[DFT-r2SCAN] low-density non-crystalline InGaZnO4 (mass density 5.24 g/cm³), O atom (bonded to 1 In, 1 Ga and 2 Zn; to 1 In, 1 Ga and 1 Zn without the defect; 3.48 Å from the defect) at interstitial H (charge -1; as a hydroxyl; nearest metals Zn at 2.7 Å, In at 2.7 Å, Ga at 3.0 Å, Ga at 3.1 Å and In at 3.2 Å) (remark: not checked against measurements; a learned potential made the glass; metals trap two of the electrons, and in HSE06 such forms are almost never as stable as charge +1; includes a lasting rearrangement of the glass; without the cell's charged background, about 0.2 eV higher per unit of positive charge; with the core hole its sign may differ): O 1s binding energy shift without final-state effects, relative to the O average in the defect-free film = 0.04 eV, O 1s binding energy shift without final-state effects, relative to the same atom in the absence of the defect = 0.02 eV